Simulation summary

hybrid DFT (HSE06) predicts that Ba2AuAs (space group Fm-3m) has a shear modulus (Hill average) of 22.41 GPa, a Young's modulus (Hill average) of 55.90 GPa, an elastic constant C11 of 78.16 GPa, an elastic constant C12 of 16.17 GPa, an elastic constant C44 of 17.99 GPa and a Poisson's ratio (Hill average) of 0.247.